MgIrP (P-62m) by SCAN => average DOS within approximately ±0.4 eV of the Fermi level 0.224 states/eV per atom
Al$_{2}$Ti$_{5}$C$_{3}$ (R$\bar{3}$m) by r2SCAN+SOC => average DOS within approximately ±0.4 eV of the Fermi level 0.328 states/eV per atom
MoN (P3m1), Zn substituting for Mo, 1 in 18 by HSE06 hybrid DFT => average DOS within approximately ±0.4 eV of the Fermi level 0.419 states/eV per atom
ordered Mg$_{0.875}$Zn$_{0.125}$ (P3m1), neutral magnesium on the zinc site (Mg$_\text{Zn}$), 72 atoms/cell by AM05 => average DOS within approximately ±0.4 eV of the Fermi level 0.362 states/eV per atom